According to r2SCAN, Sc on C's site in C (Fd-3m) (charge -1) has a distance from Sc to C (the 4 nearest C) of 1.90 Å and a stretching force constant between Sc and C (the 4 nearest C) of 27.8 eV/Å².